Computed values

Q: What does MS1 give for the Ga2SSeTe(010) surface (Cm, no. 8) (thickness t = 9.7 Å)?
A: The electron affinity (EA) is 3.7 eV.

Task: estimate the mTASK result for a neutral S vacancy defect (site 3 of 7) in Hf3TiS7Se (Cm, no. 8) (supercell size: 36 atoms).
Answer: total spin moment ms of the cell 2 Bohr magnetons and maximum local spin moment 0.834 Bohr magnetons

Q: What does rev-vdW-DF2 give for the NbW2(10-10) surface (P-3m1, no. 164) (thickness t = 7.8 Å)?
A: The surface energy σ is 3.7 J m⁻².

Task: estimate the r2SCAN result for Ge incorporated on the P sublattice (site 2 of 4) in In2GaP2As (Cm, no. 8) (substituted fraction x = 1/12).
Answer: ΔE_sub 1.7 eV

Task: estimate the SevenNet-l3i5 (machine-learned potential) result for S incorporated on the N sublattice (site 5 of 8) in Cr2TiNbN4 (P1, no. 1) (substituted fraction x = 1/16).
Answer: ΔE_sub 0.5 eV

Q: What does PBEsol give for BaZn3Ga4 (P4/mmm, no. 123) (remark: doubtful)?
A: The electronic density of states near the Fermi level (within about 0.4 eV) is 0.381 states/eV per atom.

Task: estimate the MVS result for a sheet of Hf3TiS4Se4 (Cm) (1 layer).
Answer: effective mass of electrons 0.54 mₑ

Q: What does HSE06 give for the Zr2Sn(11-20) surface (P63/mmc, no. 194) (thickness t = 10.0 Å)?
A: The WF is 4.1 eV.

Task: estimate the rMS-RPBEl result for Sb incorporated on the Ge sublattice (site 1 of 4) in Ni6PtGe4 (P3m1, no. 156) (substituted fraction x = 1/12).
Answer: electronic density of states near the Fermi level (within about 0.4 eV) 0.482 states/eV per atom

Task: estimate the r2SCAN result for Cl incorporated on the S sublattice in Cu2GaAlS4 (I-42m, no. 121) (substituted fraction x = 1/16).
Answer: lattice parameter a 5.298 Å, lattice constant c 10.72 Å, average nearest-neighbor distance at the 4-coordinate dopant site 2.581 Å and relative change in mean atomic volume 2.054 %

Task: estimate the PBEsol result for Au incorporated on the Pt sublattice (next to 8 Pt and 4 V) in TiVPt6 (P4/mmm, no. 123) (substituted fraction x = 1/24).
Answer: ΔE_sub 0.9 eV

Q: What does r2SCAN give for Ag incorporated on the Pt sublattice (site 2 of 4) in Pt9Zn2Sn (P4/mmm, no. 123) (substituted fraction x = 1/18)?
A: The lattice parameter a is 3.952 Å, the lattice constant c is 11.81 Å, the average nearest-neighbor distance at the 12-coordinate dopant site is 2.785 Å and the relative change in mean atomic volume is 0.538 %.

Task: estimate the PBEsol result for the Mg4NiAu2(10-10) surface (R-3m, no. 166) (thickness t = 5.2 Å).
Answer: electronic density of states near the Fermi level (within about 0.2 eV) 0.477 states/eV per atom

Task: estimate the HSE06 result for ordered AlAs0.75Sb0.25 (I-42m, no. 121).
Answer: theoretical width of the largest electronic gap close to EF 1.792 eV and theoretical occupied-unoccupied gap 1.792 eV

Task: estimate the TASK result for the Ni2Ge3O8(100) surface (C2/m, no. 12) (thickness t = 14.1 Å).
Answer: maximum local spin moment 1.718 Bohr magnetons

Task: estimate the PBEsol result for Y4AgIn (P4/mmm, no. 123).
Answer: frequency of the lowest Γ-point optical mode (negative values denote imaginary frequencies) 60.66 1/cm

Q: What does TM give for the Ba3O2(110) surface (I41md, no. 109) (thickness t = 10.9 Å) (remark: doubtful: it includes the strain energy of another functional's geometry)?
A: The surface energy σ is 0.3 J m⁻².

Q: What does HSE06 give for a neutral Ga vacancy defect (site 2 of 2) in Ga2Al2BAs5 (R3m, no. 160) (supercell size: 40 atoms)?
A: The theoretical occupied-unoccupied gap is 0.000 eV.

Task: estimate the PBEsol result for LaLu7Si8O28 (P1, no. 1) (remark: doubtful).
Answer: harmonic average of the effective mass of holes over crystal directions 4.917 mₑ

Q: What does PBEsol give for Sn incorporated on the Al sublattice in In3AlAsSb3 (P3m1, no. 156) (substituted fraction x = 1/4)?
A: The electronic density of states near the Fermi level (within about 0.4 eV) is 0.113 states/eV per atom.

Task: estimate the WC result for Sn incorporated on the Ta sublattice (site 2 of 2) in HfTa2NbC4 (Pmm2, no. 25) (substituted fraction x = 1/8).
Answer: electronic density of states near the Fermi level (within about 0.4 eV) 0.296 states/eV per atom

Task: estimate the SevenNet-0 (machine-learned potential) result for Ga2Al2Sb3P (Pm).
Answer: formation energy -0.2 eV per atom

Q: What does r2SCAN+rVV10 give for neutral Li in an interstitial position in In3GaAl4N8 (P3m1, no. 156) (48-atom supercell, elemental reference states)?
A: The E_f is 1.8 eV.

Q: What does PBEsol give for In incorporated on the W sublattice in chi-WCo3 (substituted fraction x = 1/6)?
A: The electronic density of states near the Fermi level (within about 0.4 eV) is 1.031 states/eV per atom, the total spin moment ms of the cell is 0.001 Bohr magnetons and the maximum local spin moment is 0.000 Bohr magnetons.